Relaxed structures from a DFT study of an ordered monolayer of the alcohol C8H18O (R-OH → RO* + ½ H2, R = octyl) on bare RuAl(110)

They can include metastable forms, forms that only their symmetry keeps from distorting, and reference structures, such as a clean host or a free molecule. Many lattices were held, and may come from another functional. Learned potentials proposed many of the starting structures, and made any amorphous part.

A slab (12 Al, 16 C, 34 H, 2 O and 12 Ru atoms), relaxed in rev-vdW-DF2 with the first 12 atoms held:
76
Lattice="-5.9535 4.2098 0 -2.9768 -4.2098 0 0 0 36" pbc="T T F"
Ru -2.977 -2.105 1
Al -7.442 0 1
Al -4.465 0 1
Al -1.488 0 1
Ru -5.954 2.105 1
Ru -2.977 2.105 1
Al -4.465 -2.105 3.105
Al -1.488 -2.105 3.105
Ru -5.954 0 3.105
Ru -2.977 0 3.105
Ru 0 0 3.105
Al -4.465 2.105 3.105
Ru -2.978 -2.105 5.223
Al -7.456 0.001 5.161
Al -4.452 -0.006 5.161
Al -1.488 -0.001 5.173
Ru -5.959 -2.094 5.279
Ru -5.947 2.092 5.274
Ru -2.957 -4.124 7.238
Ru -3 -0.066 7.234
Ru -5.957 0.01 7.223
Al -4.456 -2.121 7.394
Al -1.497 -2.065 7.374
Al -4.463 2.117 7.469
O -2.946 1.887 8.714
O -5.991 2.272 8.712
H -3.071 -3.854 10.15
C -2.819 1.657 10.142
C -6.281 2.43 10.124
H -1.431 -1.75 10.23
H -2.31 0.687 10.279
H -5.391 -0.467 10.406
H -3.96 -1.484 10.547
H -7.549 -0.53 10.524
H -3.833 1.56 10.562
H -5.923 1.53 10.655
C -5.66 3.687 10.706
C -5.031 -1.427 10.824
C -5.947 3.798 12.205
C -5.212 -1.447 12.343
H -2.596 -2.497 12.421
H -1.087 -0.338 12.37
H -6.291 -1.401 12.58
H -4.823 0.664 12.619
H -7.135 0.699 12.701
H -5.638 2.86 12.709
H -4.861 -2.412 12.753
H -3.407 -0.359 12.858
C -8.224 0.764 12.887
C -4.495 -0.301 13.057
C -2.523 -3.399 14.394
H -3.612 -3.331 14.582
C -4.748 -0.277 14.564
H -2.119 -1.289 14.655
H -5.837 -0.22 14.747
H -8.162 -0.152 14.844
H -4.372 1.838 14.828
H -6.675 1.886 14.926
H -4.423 -1.235 15.008
C -1.81 -2.251 15.106
H -2.96 0.822 15.106
C -4.053 0.879 15.282
C -2.073 -2.212 16.612
H -3.163 -2.144 16.789
C -4.326 0.919 16.786
H -1.667 -0.088 16.885
H -6.894 -1.164 17.049
H -5.415 0.983 16.954
H -7.716 1.037 17.064
H -4.012 -0.037 17.242
H -6.224 3.079 17.193
C -1.362 -1.056 17.312
H -5.505 -2.211 17.389
C -3.623 2.078 17.488
H -1.581 -1.031 18.391
H -3.86 2.111 18.563

A slab (12 Al, 16 C, 34 H, 2 O and 12 Ru atoms), relaxed in rev-vdW-DF2 with the first 12 atoms held:
76
Lattice="-5.9535 4.2098 0 -2.9768 -4.2098 0 0 0 36" pbc="T T F"
Ru -2.977 -2.105 1
Al -7.442 0 1
Al -4.465 0 1
Al -1.488 0 1
Ru -5.954 2.105 1
Ru -2.977 2.105 1
Al -4.465 -2.105 3.105
Al -1.488 -2.105 3.105
Ru -5.954 0 3.105
Ru -2.977 0 3.105
Ru 0 0 3.105
Al -4.465 2.105 3.105
Ru -2.978 -2.101 5.221
Al -7.467 0.004 5.159
Al -4.447 -0.002 5.157
Al -1.485 0.001 5.179
Ru -5.959 -2.088 5.28
Ru -5.948 2.087 5.276
Ru -2.955 -4.134 7.249
Ru -3.005 -0.069 7.236
Ru -5.961 -0.002 7.21
Al -4.453 -2.13 7.39
Al -1.499 -2.072 7.375
Al -4.475 2.104 7.475
O -2.953 1.888 8.705
O -5.998 2.327 8.722
C -2.836 1.676 10.136
C -6.3 2.486 10.133
H -3.073 -3.8 10.166
H -1.45 -1.683 10.226
H -2.315 0.713 10.288
H -5.439 -0.441 10.387
H -3.994 -1.438 10.536
H -3.853 1.57 10.548
H -7.561 -0.489 10.556
H -5.954 1.581 10.664
C -5.675 3.736 10.725
C -5.066 -1.393 10.811
C -5.977 3.85 12.22
C -5.249 -1.409 12.329
H -2.632 -2.445 12.442
H -1.119 -0.285 12.373
H -6.329 -1.359 12.564
H -4.848 0.701 12.59
H -4.901 -2.373 12.743
H -7.171 0.753 12.734
H -5.675 2.912 12.729
H -3.441 -0.33 12.847
C -8.261 0.816 12.909
C -4.53 -0.262 13.037
C -2.579 -3.357 14.412
C -4.791 -0.224 14.542
H -3.671 -3.293 14.586
H -2.186 -1.248 14.727
H -5.88 -0.157 14.72
H -4.405 1.891 14.8
H -8.222 -0.113 14.858
H -4.477 -1.182 14.995
H -6.743 1.925 14.998
H -2.998 0.869 15.079
C -1.882 -2.219 15.157
C -4.09 0.931 15.255
C -2.183 -2.232 16.656
H -3.276 -2.153 16.802
C -4.364 0.969 16.758
H -5.454 1.019 16.924
H -6.957 -1.109 17.028
H -1.757 -0.13 17.051
H -7.855 0.992 17.073
H -4.04 0.017 17.213
H -6.337 3 17.346
H -5.556 -2.14 17.365
C -1.477 -1.124 17.433
C -3.676 2.135 17.464
H -1.731 -1.158 18.505
H -3.913 2.159 18.539

A slab (12 Al, 16 C, 34 H, 2 O and 12 Ru atoms), relaxed in rev-vdW-DF2 with the first 12 atoms held:
76
Lattice="8.9303 0 0 0 4.2098 0 0 0 36" pbc="T T F"
Al 1.488 0 1
Al 4.465 0 1
Al 7.442 0 1
Ru 0 2.105 1
Ru 2.977 2.105 1
Ru 5.954 2.105 1
Ru 0 0 3.105
Ru 2.977 0 3.105
Ru 5.954 0 3.105
Al 1.488 2.105 3.105
Al 4.465 2.105 3.105
Al 7.442 2.105 3.105
Al 4.472 0.005 5.205
Ru 0.007 2.101 5.243
Ru 2.995 2.11 5.22
Ru 5.931 2.098 5.234
Al 1.487 4.209 5.176
Al 7.431 4.206 5.176
Ru 8.915 0.013 7.239
Ru 2.941 0.049 7.275
Al 1.502 2.136 7.331
Al 7.429 2.097 7.292
Ru 5.949 4.198 7.311
Al 4.454 2.079 7.433
O 8.919 1.939 8.612
O 5.131 2.877 9.004
H 3.365 4.01 9.319
C 4.27 3.595 9.887
H 7.503 0.237 10.089
C 0.08 1.771 10.051
H 0.957 1.123 10.242
H 4.81 0.267 10.273
H 6.901 1.85 10.509
H 0.285 2.766 10.492
H 3.095 1.941 10.605
C 7.755 1.16 10.65
C 3.756 2.722 11.023
H 4.622 2.199 11.471
H 2.194 4.087 11.655
C 7.973 0.843 12.131
C 3.036 3.526 12.105
H 8.817 0.131 12.226
H 6.396 3.577 12.287
H 3.73 0.079 12.501
H 8.294 1.761 12.665
C 6.754 0.257 12.842
H 5.924 0.99 12.815
H 1.723 1.995 12.905
C 2.517 2.675 13.266
H 3.333 2.019 13.625
H 1.183 4.166 14.103
H 7.854 3.325 14.312
C 7.049 4.085 14.293
C 2 3.503 14.442
H 5.412 2.686 14.514
H 7.457 0.758 14.825
H 2.809 4.177 14.783
H 5.043 0.114 15.071
C 5.839 3.552 15.058
H 0.673 2.029 15.324
C 1.524 2.668 15.631
H 2.329 1.972 15.927
H 6.957 2.363 16.469
C 6.166 3.135 16.493
H 0.276 4.167 16.561
H 4.507 1.743 16.734
C 1.123 3.514 16.839
H 6.602 3.996 17.034
H 1.955 4.196 17.087
C 4.954 2.605 17.257
H 4.173 3.378 17.35
H 8.849 2.015 17.884
C 0.76 2.701 18.08
H 5.222 2.276 18.274
H 1.613 2.089 18.418
H 0.468 3.357 18.915

A slab (8 Al, 8 C, 17 H, 1 O and 8 Ru atoms), relaxed in rev-vdW-DF2 with the first 8 atoms held:
42
Lattice="5.9535 0 0 0 4.2098 0 0 0 36" pbc="T T F"
Al 1.488 0 1
Al 4.465 0 1
Ru 0 2.105 1
Ru 2.977 2.105 1
Ru 0 0 3.105
Ru 2.977 0 3.105
Al 1.488 2.105 3.105
Al 4.465 2.105 3.105
Al 1.486 0.007 5.18
Al 4.468 0.007 5.188
Ru 2.979 2.107 5.204
Ru 5.951 2.108 5.262
Al 1.519 2.06 7.341
Ru 0.006 4.179 7.256
Ru 2.975 4.184 7.283
Al 4.438 2.065 7.374
O 0.013 2.285 8.642
H 1.785 3.718 9.895
C 0.024 2.508 10.082
H 5.235 3.299 10.297
H 2.106 2.056 10.415
H 5.637 1.573 10.567
C 1.412 2.907 10.559
H 3.277 0.295 11.738
C 1.451 3.38 12.011
H 0.782 0.044 12.136
H 3.524 2.87 12.364
C 2.868 3.758 12.45
H 1.052 2.594 12.683
H 4.78 1.224 13.584
C 2.948 0.107 13.87
H 2.295 0.997 13.951
H 5.024 3.802 14.217
C 4.368 0.481 14.297
H 2.535 3.574 14.581
H 0.339 2.181 15.416
C 4.451 1.048 15.715
H 3.784 1.927 15.793
H 0.589 0.566 16.117
C 5.872 1.441 16.119
H 4.054 0.302 16.429
H 5.901 1.885 17.127

A slab (8 Al, 8 C, 17 H, 1 O and 8 Ru atoms), relaxed in rev-vdW-DF2 with the first 8 atoms held:
42
Lattice="-2.9768 4.2098 0 -2.9768 -4.2098 0 0 0 36" pbc="T T F"
Ru -2.977 -2.105 1
Al -4.465 0 1
Al -1.488 0 1
Ru -2.977 2.105 1
Al -1.488 -2.105 3.105
Ru -2.977 0 3.105
Ru 0 0 3.105
Al -1.488 2.105 3.105
Al -4.499 0.034 5.164
Al -1.456 0.036 5.156
Ru -2.977 -2.063 5.26
Ru -2.976 2.105 5.272
Ru -2.97 -0.214 7.182
Ru -2.991 -4.171 7.251
Al -4.387 1.977 7.461
Al -1.564 2.003 7.472
O -2.977 2.461 8.759
H -1.896 -0.498 9.981
C -2.972 2.747 10.184
H -5.297 -0.583 10.338
H -1.992 -2.135 10.652
C -1.403 -1.197 10.689
H -2.514 1.882 10.701
H -3.443 0.166 11.898
C -1.43 -0.606 12.098
H -0.91 0.372 12.092
C -2.853 -0.422 12.629
H -3.353 -1.41 12.69
H -3.835 2.961 12.796
H -4.927 1.024 13.797
H -2.414 1.252 13.924
C -2.909 0.263 13.994
C -4.329 0.445 14.528
H -4.824 -0.544 14.602
H -2.313 -0.319 14.722
H -3.444 -2.309 15.715
H -3.889 2.127 15.809
C -4.382 1.139 15.889
C -2.829 -2.897 16.417
H -0.347 0.336 16.547
H -3.782 0.559 16.615
H -2.843 -2.383 17.39

A slab (8 Al, 8 C, 17 H, 1 O and 8 Ru atoms), relaxed in rev-vdW-DF2 with the first 8 atoms held:
42
Lattice="-2.9768 4.2098 0 -2.9768 -4.2098 0 0 0 36" pbc="T T F"
Ru -2.977 -2.105 1
Al -4.465 0 1
Al -1.488 0 1
Ru -2.977 2.105 1
Al -1.488 -2.105 3.105
Ru -2.977 0 3.105
Ru 0 0 3.105
Al -1.488 2.105 3.105
Al -4.466 -0.036 5.148
Ru -2.955 -2.112 5.242
Al -1.486 -0.005 5.226
Ru -2.996 2.096 5.238
Ru -5.787 -0.006 7.296
Ru -3.142 0 7.292
Al -1.49 1.973 7.304
Al -1.486 -1.834 7.416
O -4.453 1.127 8.777
H -3.324 -1.882 10.107
C -4.425 1.308 10.207
H -3.764 2.171 10.425
H -0.481 0.634 10.602
C -2.851 -2.659 10.74
H -3.97 0.406 10.658
H -4.881 -1.409 12.009
C -2.875 -2.199 12.196
H -2.333 -1.235 12.278
C -4.299 -2.022 12.727
H -2.324 -2.912 12.841
H -1.829 1.202 12.757
H -3.406 3.584 13.913
C -4.359 -1.369 14.106
H -3.869 -0.376 14.055
C -2.803 3.009 14.643
H -3.29 2.016 14.717
H -3.76 -1.962 14.824
H -1.927 0.239 15.816
H -5.347 0.484 15.921
C -2.86 3.705 16.003
C -1.309 -0.334 16.528
H -1.798 -1.312 16.673
H -2.26 3.129 16.732
H -1.328 0.196 17.493

A slab (20 Al, 16 C, 34 H, 2 O and 20 Ru atoms), relaxed in rev-vdW-DF2 with the first 20 atoms held:
92
Lattice="-8.9303 8.4196 0 -2.9768 -4.2098 0 0 0 36" pbc="T T F"
Ru -2.977 -2.105 1
Al -4.465 0 1
Al -1.488 0 1
Ru -8.93 2.105 1
Ru -5.954 2.105 1
Ru -2.977 2.105 1
Al -10.419 4.21 1
Al -7.442 4.21 1
Al -4.465 4.21 1
Ru -8.93 6.315 1
Al -4.465 -2.105 3.105
Al -1.488 -2.105 3.105
Ru -5.954 0 3.105
Ru -2.977 0 3.105
Ru 0 0 3.105
Al -7.442 2.105 3.105
Al -4.465 2.105 3.105
Ru -8.93 4.21 3.105
Ru -5.954 4.21 3.105
Al -7.442 6.315 3.105
Ru -2.981 -2.098 5.243
Al -4.469 0.012 5.185
Al -1.5 0.01 5.192
Ru -5.956 2.098 5.219
Ru -2.974 2.111 5.216
Al -10.425 4.207 5.17
Al -7.422 4.197 5.186
Al -4.462 4.198 5.182
Ru -8.929 6.311 5.235
Ru -8.927 2.1 5.252
Ru -8.922 4.348 7.224
Ru -8.927 8.281 7.247
Ru -5.96 -0.003 7.289
Ru -3.02 0.047 7.284
Al -4.464 2.096 7.315
Ru -5.906 4.158 7.292
Al -4.482 -2.161 7.364
Al -1.56 -2.127 7.407
Al -7.435 2.166 7.371
Al -7.363 6.339 7.433
O -3.046 -1.86 8.659
O -8.861 1.877 8.691
H -2.99 -4.074 9.718
H -5.109 3.486 10.035
C -2.985 -1.964 10.109
C -8.883 2.014 10.144
H -6.812 1.44 10.267
H -1.965 -1.667 10.406
H -8.826 3.098 10.354
H -3.7 -1.234 10.526
H -6.888 5.85 10.485
C -3.286 -3.393 10.555
H -1.398 0.677 10.688
C -7.752 1.268 10.828
C -5.012 3.981 11.022
H -5.911 -0.769 11.283
H -4.052 1.245 11.275
H -8.65 6.732 11.285
H -5.978 3.833 11.546
H -10.358 4.741 11.593
H -7.605 1.737 11.821
C -3.89 3.336 11.835
C -11.438 4.606 11.801
C -4.126 1.868 12.19
C -8.716 7.361 12.195
H -5.161 1.745 12.56
H -7.923 4.774 12.62
H -9.751 7.245 12.566
H -2.739 -3.147 12.655
H -3.252 -0.755 12.808
H -6.739 -0.299 12.774
H -2.116 1.466 12.911
H -9.673 2.799 12.863
C -7.725 6.839 13.235
C -3.161 1.357 13.262
C -7.897 5.356 13.564
C -3.41 -0.092 13.68
H -6.976 2.718 13.863
H -4.473 -0.211 13.958
H -5.81 4.97 13.955
H -8.879 5.191 14.048
H -3.248 2.008 14.155
H -10.785 3.227 14.164
C -6.782 4.807 14.456
H -1.457 -0.42 14.606
C -2.527 -0.543 14.843
C -6.946 3.324 14.784
H -2.695 -1.602 15.096
H -7.883 3.137 15.333
H -6.113 2.95 15.401
H -6.743 5.393 15.393
H -2.734 0.054 15.747

A slab (20 Al, 16 C, 34 H, 2 O and 20 Ru atoms), relaxed in rev-vdW-DF2 with the first 20 atoms held:
92
Lattice="-8.9303 8.4196 0 -2.9768 -4.2098 0 0 0 36" pbc="T T F"
Ru -2.977 -2.105 1
Al -4.465 0 1
Al -1.488 0 1
Ru -8.93 2.105 1
Ru -5.954 2.105 1
Ru -2.977 2.105 1
Al -10.419 4.21 1
Al -7.442 4.21 1
Al -4.465 4.21 1
Ru -8.93 6.315 1
Al -4.465 -2.105 3.105
Al -1.488 -2.105 3.105
Ru -5.954 0 3.105
Ru -2.977 0 3.105
Ru 0 0 3.105
Al -7.442 2.105 3.105
Al -4.465 2.105 3.105
Ru -8.93 4.21 3.105
Ru -5.954 4.21 3.105
Al -7.442 6.315 3.105
Ru -2.956 -2.099 5.233
Al -7.423 -0.011 5.185
Al -4.463 -0.006 5.184
Al -1.487 0.022 5.161
Ru -8.918 2.098 5.209
Ru -5.952 2.106 5.25
Ru -2.98 2.102 5.218
Al -10.429 4.204 5.231
Al -7.462 4.211 5.189
Ru -8.953 6.322 5.237
Ru -5.941 4.326 7.234
Al -4.433 -2.041 7.29
Ru -5.929 -0.047 7.287
Ru -0.171 -0.025 7.316
Ru -2.944 0.075 7.258
Ru -8.897 4.105 7.331
Al -7.469 6.314 7.284
Al -7.373 2.123 7.419
Al -4.461 2.151 7.374
Al -10.475 6.108 7.398
O -5.893 1.885 8.682
O -9.897 7.024 8.89
H -9.035 4.515 9.436
H -8.098 6.807 9.913
H -5.311 -0.775 9.999
C -5.896 1.999 10.138
C -9.178 6.591 10.05
H -3.861 1.305 10.222
C -9.373 5.114 10.341
H -5.778 3.074 10.363
H -6.894 1.674 10.48
H -10.449 4.891 10.459
C -4.8 1.181 10.797
H -9.525 7.198 10.909
C -5.116 -0.302 10.984
H -8.732 2.556 11.008
H -3.084 -1.045 11.058
H -1.453 1.097 11.302
H -7.485 4.77 11.318
C -8.561 4.64 11.543
H -6.051 -0.4 11.57
C -3.98 -1.026 11.711
H -4.61 1.631 11.791
C -8.831 3.183 11.916
C -4.322 -2.442 12.177
H -9.883 3.073 12.242
H -5.092 4.8 12.423
H -8.773 5.289 12.417
H -3.698 -0.426 12.599
H -2.316 -3.125 12.661
H -2.334 1.785 12.674
H -6.844 2.829 12.682
H -0.885 -0.887 12.978
C -7.891 2.668 13.005
C -3.297 -3.013 13.161
C -8.085 1.193 13.355
C -0.736 -0.139 13.778
H -4.261 2.759 13.803
H -6.114 5.252 13.792
H -6.024 0.781 13.851
H -8.015 3.281 13.92
H -3.138 -2.28 13.976
H -1.725 -0.019 14.26
C -7.021 0.658 14.315
H -10.643 3.4 14.347
C -4.255 3.404 14.698
C -8.662 7.749 14.799
H -7.009 1.282 15.228
H -5.219 3.262 15.212
H -8.979 6.778 15.215
H -3.458 3.04 15.365
H -11.522 4.242 15.641

A slab (20 Al, 16 C, 34 H, 2 O and 20 Ru atoms), relaxed in rev-vdW-DF2 with the first 20 atoms held:
92
Lattice="2.9768 8.4196 0 -5.9535 4.2098 0 0 0 36" pbc="T T F"
Ru -2.977 2.105 1
Ru 0 2.105 1
Al -4.465 4.21 1
Al -1.488 4.21 1
Al 1.488 4.21 1
Ru -2.977 6.315 1
Ru 0 6.315 1
Al -1.488 8.42 1
Al 1.488 8.42 1
Ru -2.977 10.524 1
Ru 0 0 3.105
Al -1.488 2.105 3.105
Ru -2.977 4.21 3.105
Ru 0 4.21 3.105
Al -4.465 6.315 3.105
Al -1.488 6.315 3.105
Al 1.488 6.315 3.105
Ru -2.977 8.42 3.105
Ru 0 8.42 3.105
Al -1.488 10.524 3.105
Ru -2.972 2.104 5.212
Al -4.457 4.213 5.195
Al -1.5 4.218 5.187
Ru -2.979 6.321 5.206
Ru 0.002 6.309 5.207
Al -4.463 8.419 5.184
Al -1.479 8.412 5.187
Al 1.482 8.416 5.196
Ru -2.973 10.524 5.249
Ru -0.012 2.107 5.252
Ru -5.949 4.211 7.273
Ru -2.979 4.213 7.302
Ru -0.015 4.268 7.251
Al -4.448 6.329 7.327
Al -1.49 6.32 7.313
Ru -2.953 8.374 7.262
Ru 0.005 8.42 7.298
Al -1.523 2.1 7.412
Al 1.466 6.311 7.353
Al -1.447 10.534 7.361
O 0.024 2.324 8.633
O -2.965 10.308 8.608
H 0.007 4.634 9.789
C 0.306 2.528 10.056
H -2.319 3.74 10.116
C -2.797 10.207 10.058
H -3.086 12.312 10.068
H -4.549 6.672 10.155
H -1.718 10.049 10.231
H 0.543 7.035 10.269
H -3.338 9.304 10.391
H -0.148 1.692 10.608
C -0.194 3.866 10.57
C -3.298 11.464 10.751
H -2.02 6.042 10.938
C -1.66 3.906 10.998
H 0.69 9.334 11.022
C 1.182 7.238 11.152
H 0.434 4.139 11.439
H -1.851 3.069 11.696
H -4.163 4.898 11.681
C -2.026 5.222 11.684
H -2.688 11.633 11.657
C 0.753 8.552 11.804
H 1.019 6.404 11.861
H -1.379 8.193 11.851
H -3.704 7.314 12.346
C -3.374 5.177 12.403
H -1.241 5.475 12.42
H 1.54 8.88 12.513
H -0.949 10.604 12.517
C -0.574 8.476 12.554
H 0.069 2.033 13.012
C -3.739 6.493 13.089
H -3.352 4.37 13.159
H -3.075 9.466 13.232
H -0.523 7.66 13.302
C -0.942 9.783 13.257
H 0.513 4.433 13.746
C -5.111 6.481 13.765
H -2.963 6.737 13.838
C -2.293 9.727 13.968
H -0.149 10.044 13.987
H -2.756 11.859 13.95
C 0.488 3.589 14.456
H -5.145 5.66 14.504
H -2.283 8.9 14.701
C -2.676 11.029 14.67
H -0.523 3.555 14.895
H 2.308 6.73 15.185
H 1.2 3.82 15.265
H -1.921 11.314 15.421
